DFT results

When the displacement of one H2O from aqueous [Co(H2O)6]³⁺ by HPO4²⁻ to form [Co(HPO4)(H2O)5]⁺ (ligand, in any protonation state: phosphate) is calculated with PBE0-D3(BJ)/SMD//B3LYP-D4 with 12 explicit outer waters (remark: the same calculation in ωB97M-V/SMD missed its lab check; the method's mean absolute error on like measurements is 2.2 log units), the log stability constant (log₁₀ K) at 25 °C is 9.9.

We ran r²SCAN-D4/SMD//B3LYP-D4 with no outer waters on the aqueous equilibrium [Al(H2O)6]³⁺ + C5HF6O2⁻ ⇌ [Al(C5HF6O2)(H2O)4]²⁺ + 2 H2O (ligand, in any protonation state: hexafluoroacetylacetonate) (remark: the same calculation in ωB97M-V/SMD missed its lab check; the method's mean absolute error on like measurements is 8.8 log units) and found that its log stability constant (log₁₀ K) at 25 °C is 9.4.

We ran ωB97M-V/SMD//B3LYP-D4 with 12 explicit outer waters on the solution-phase equilibrium H2NSO3⁻ + [Co(H2O)6]²⁺ ⇌ [Co(H2NSO3)(H2O)5]⁺ + H2O (solvent: water) (ligand, in any protonation state: sulfamate) (remark: this method missed its lab check; the method's mean absolute error on like measurements is 1.8 log units) and found that its log stability constant (log₁₀ K) at 25 °C is 3.0 and its standard reaction free energy ΔG° at 25 °C is -17.2 kJ mol⁻¹.

When NO3⁻ binding to [Au(H2O)4]³⁺ in water (giving [Au(NO3)(H2O)3]²⁺ + H2O) (ligand, in any protonation state: nitrate) is calculated with r²SCAN-D4/SMD//B3LYP-D4 with no outer waters (remark: the same calculation in ωB97M-V/SMD missed its lab check; the method's mean absolute error on like measurements is 8.8 log units), the log stability constant (log₁₀ K) at 25 °C is 14.3.

When the anation of [InCl2(H2O)4]⁺ by Cl⁻ to yield [InCl3(H2O)3] and H2O in aqueous medium is calculated with PBE0-D3(BJ)/SMD//B3LYP-D4 with no outer waters (remark: the same calculation in ωB97M-V/SMD missed its lab check; the method's mean absolute error on like measurements is 8.8 log units), the log stability constant (log₁₀ K) at 25 °C is 9.9.

We ran PBE0-D3(BJ)/SMD//B3LYP-D4 with no outer waters on C3H3N2⁻ binding to [Cr(H2O)6]³⁺ in water (giving [Cr(C3H4N2)(OH)(H2O)4]²⁺ + H2O) (ligand, in any protonation state: imidazole) (remark: the same calculation in ωB97M-V/SMD missed its lab check; the method's mean absolute error on like measurements is 8.8 log units) and found that its log stability constant (log₁₀ K) at 25 °C is 28.9.

We ran PBE0-D3(BJ)/SMD//B3LYP-D4 with no outer waters on H2PO2⁻ binding to [Al(H2O)6]³⁺ in water (giving [Al(H2PO2)(H2O)5]²⁺ + H2O) (ligand, in any protonation state: hypophosphite) (remark: the same calculation in ωB97M-V/SMD missed its lab check; the method's mean absolute error on like measurements is 8.8 log units) and found that its log stability constant (log₁₀ K) at 25 °C is 13.9.

We ran ωB97M-V/SMD//B3LYP-D4 with no outer waters on the aqueous equilibrium [Zn(H2O)6]²⁺ + C6H5N3 ⇌ [Zn(C6H5N3)(H2O)5]²⁺ + H2O (ligand, in any protonation state: benzotriazole) (remark: this method missed its lab check; the method's mean absolute error on like measurements is 8.1 log units) and found that its log stability constant (log₁₀ K) at 25 °C is -0.4 and its standard reaction free energy ΔG° at 25 °C is 2.2 kJ mol⁻¹.

We ran r²SCAN-D4/SMD//B3LYP-D4 with 12 explicit outer waters on the complex formation step Cu(C2H4NO2)(H2O) + C2H4NO2⁻ ⇄ Cu(C2H4NO2)2⁻ + H2O in aqueous medium (ligand, in any protonation state: glycinate) (remark: the same calculation in ωB97M-V/SMD missed its lab check; the method's mean absolute error on like measurements is 1.9 log units) and found that its log stability constant (log₁₀ K) at 25 °C is 4.1.

When [In(H2O)6]³⁺(aq) + C6H8N3O2⁻(aq) ⇌ [In(C6H8N3O2)(H2O)3]²⁺(aq) + 3 H2O (ligand, in any protonation state: L-histidinate) is calculated with ωB97M-V/SMD//B3LYP-D4 with no outer waters (remark: this method missed its lab check; the method's mean absolute error on like measurements is 8.1 log units), the log stability constant (log₁₀ K) at 25 °C is 26.3 and the standard reaction free energy ΔG° at 25 °C is -150.2 kJ mol⁻¹.

When [BiCl4(H2O)2]⁻ + Cl⁻ = [BiCl5(H2O)]²⁻ + H2O (aqueous) is calculated with r²SCAN-D4/SMD//B3LYP-D4 with no outer waters (remark: the same calculation in ωB97M-V/SMD missed its lab check; the method's mean absolute error on like measurements is 8.8 log units), the log stability constant (log₁₀ K) at 25 °C is 5.3.

We ran PBE0-D3(BJ)/SMD//B3LYP-D4 with no outer waters on [Ru(NH3)5(H2O)]³⁺ + NH3 ⇌ [Ru(NH3)6]³⁺ + H2O in water (remark: the same calculation in ωB97M-V/SMD missed its lab check; the method's mean absolute error on like measurements is 8.8 log units) and found that its log stability constant (log₁₀ K) at 25 °C is 8.6.

We ran ωB97M-V/SMD//B3LYP-D4 with 12 explicit outer waters on [Cr(H2O)6]³⁺ + C3H4N2 ⇌ [Cr(C3H4N2)(H2O)5]³⁺ + H2O in water (ligand, in any protonation state: imidazole) (remark: this method missed its lab check; the method's mean absolute error on like measurements is 1.8 log units) and found that its log stability constant (log₁₀ K) at 25 °C is 5.4 and its standard reaction free energy ΔG° at 25 °C is -31.0 kJ mol⁻¹.

We ran PBE0-D3(BJ)/SMD//B3LYP-D4 with no outer waters on [In(H2O)6]³⁺(aq) + C9H6NO⁻(aq) ⇌ [In(C9H6NO)(H2O)4]²⁺(aq) + 2 H2O (ligand, in any protonation state: 8-hydroxyquinolinate) (remark: the same calculation in ωB97M-V/SMD missed its lab check; the method's mean absolute error on like measurements is 8.8 log units; a structure keeps a stray imaginary mode) and found that its log stability constant (log₁₀ K) at 25 °C is 24.6.

When the conversion of [ZrF4(H2O)4] to [ZrF5(H2O)]⁻ in water by uptake of one F⁻ ion and loss of 3 H2O is calculated with ωB97M-V/SMD//B3LYP-D4 with no outer waters (remark: this method missed its lab check; the method's mean absolute error on like measurements is 8.1 log units), the log stability constant (log₁₀ K) at 25 °C is 22.5 and the standard reaction free energy ΔG° at 25 °C is -128.3 kJ mol⁻¹.

We ran PBE0-D3(BJ)/SMD//B3LYP-D4 with 12 explicit outer waters on [Fe(H2O)6]³⁺ + C3H3NS ⇌ [Fe(C3H3NS)(H2O)5]³⁺ + H2O in water (ligand, in any protonation state: thiazole) (remark: the same calculation in ωB97M-V/SMD missed its lab check; the method's mean absolute error on like measurements is 2.2 log units) and found that its log stability constant (log₁₀ K) at 25 °C is 2.1.